harmonic transition-state theory on RPBE//rev-vdW-DF2 run on the reaction RhO(CH2CHCHCH2)* → Rh(CH2CHCHCH2)* + O* on Rh(111) (remark: the saddle has no imaginary mode on a rigid slab; DFT didn't follow the whole path) finished: 200 °C forward rate constant, log10(k/s⁻¹) = 13.0, 300 °C forward rate constant, log10(k/s⁻¹) = 13.1, 400 °C forward rate constant, log10(k/s⁻¹) = 13.0, log10(k_rev/s⁻¹) at 300 °C, per site at unit coverages = 10.9
harmonic transition-state theory on r²SCAN+rVV10//rev-vdW-DF2 run on reaction cyclo[CH(SiCl)CHCHCHCH]* → (Cp)* + SiCl* on Si/Ti-terminated C54-TiSi2(131) (axes a < b < c) (remark: the same calculation in rev-vdW-DF2 missed its lab check on barriers; an earlier saddle may be higher) finished: 200 °C forward rate constant, log10(k/s⁻¹) = 9.5, 300 °C forward rate constant, log10(k/s⁻¹) = 10.1, 400 °C forward rate constant, log10(k/s⁻¹) = 10.6, log10(k_rev/s⁻¹) at 300 °C, per site at unit coverages = 0.2
RPBE//rev-vdW-DF2 run on Al(CH3)3Cl* -> Al(CH3)3* + Cl* on γ-TiAl(110) with Al termination (remark: only an estimate, as no saddle converged) finished: activation energy from the adsorbed reactant = 0.54 eV
ωB97M-V//ωB97X-D3(BJ) run on gas-phase dissociation c-C6H12⁺ → C6H11 (SMILES [CH]1CCCCC1) + H⁺, parent molecule: cyclohexane (remark: not checked against measurements) finished: energy of dissociation at 0 K = 7.92 eV
DFT-r2SCAN run on monoclinic HfO2, N–N complex (N_i–N_i), charge state 0 (remark: such values missed their lab check) finished: O 1s EB(defective) − EB(pristine) in the initial-state picture for an atom 2.2 Å from the defect centre = 0.00 eV, O 1s EB(defective) − EB(pristine) in the initial-state picture for an atom 2.3 Å from the defect centre = 0.01 eV, O 1s EB(defective) − EB(pristine) in the initial-state picture for an atom 2.4 Å from the defect centre = -0.11 eV, O 1s EB(defective) − EB(pristine) in the initial-state picture for an atom 2.5 Å from the defect centre = -0.08 eV, O 1s EB(defective) − EB(pristine) in the initial-state picture for an atom 2.7 Å from the defect centre = 0.00 eV, initial-state O 1s BE shift vs. pristine bulk (one atom at 2.8 Å from the defect center, lower-valued of 2 distinct environments there) = -0.13 eV
PBEsol on HSE06 geometries run on corundum (Al2O3), P replacing Al (P_Al), charge -3, spin 1/2, about C1 symmetry, nucleus: O with 3 Al at 1.78 to 1.92 Å and 1 P at 1.94 Å, 1.94 Å from the atom with the most spin (remark: this charge is never the stable one) finished: ¹⁷O isotropic hyperfine coupling constant = -25.1 MHz, uniaxial hyperfine constant b of the oxygen-17 nucleus (A∥ = a + 2b) = -8.04 MHz, ¹⁷O NQCC = -1.49 MHz, spin density integrated over the atom's Voronoi cell = 0.056 electrons
DFT-HSE06 run on zinc-blende BP [F-43m], Cl on P's site (remark: a further charge may be stable) finished: most positive stable charge = 2 e, lowest stable defect charge state = 0.00 e
DFT-PBEsol run on wurtzite GaN with Zn on 18.8% of the cation sites and compensating vacancies on 6.25% of the N sites, stress-free, one quasi-random Ga39Zn9N45 cell (remark: the same calculation in HSE06 missed its lab check) finished: calculated electronic band gap (counting any defect levels) = 0.5 eV
ωB97M-V//r²SCAN+rVV10 run on α-AlF3(11-20), reaction Al* + 3 F* + 2 Hhfac(g) → Al vacancy + AlF(hfac)2(g) + 2 HF(g) at a top Al atom (originally bonded to 5 F), 1.39 nm² cell (remark: r2SCAN+rVV10 missed its lab check on which materials etch) finished: overall ΔE per removed atom = 2.98 eV
transition-state theory on r²SCAN+rVV10 run on SiO2(101) surface (α-cristobalite) bearing 4.9 OH/nm² as single silanols, reaction O-H* + PO(OMe)3 → O-PO(OMe)2* + MeOH (first ligand exchange), 1.63 nm² slab cell (remark: this method missed its lab check on barriers) finished: log10[k(400 °C)/s⁻¹], starting from the adsorbed state = -2.3
r²SCAN-D4//ωB97X-D3(BJ) run on gas-phase reaction HfCp2Cl2 + cyclo[NHSiH2NHSiH2] → Hf(NHSiH2NHSiH2(cyclo[CHCHCHCHCH]))CpCl2, second reactant: a molecular model of a silazane ring of two Si; surface modeled: silicon nitride (remark: not checked against measurements; the new group bends back onto the metal, which a surface may not allow; a structure keeps a stray imaginary mode) finished: enthalpy of reaction at 298 K = -12.2 kJ/mol
ωB97X-D3(BJ) run on exchange reaction Ga(C2H5)3(g) + AlCl3(g) → Ga(C2H5)2Cl(g) + Al(C2H5)Cl2(g) finished: length of the first reactant's gallium–carbon bond undergoing reaction = 1.98 Å, Ga-C Mayer BO (reacting bond, reactant 1) = 1.01, Ga Hirshfeld charge (first reactant) = 0.50 e, length of the reacting Al–Cl bond in the second reactant = 2.07 Å, Al-Cl Mayer BO (reacting bond, reactant 2) = 1.27, q_Hirshfeld(Al) in reactant 2 = 0.54 e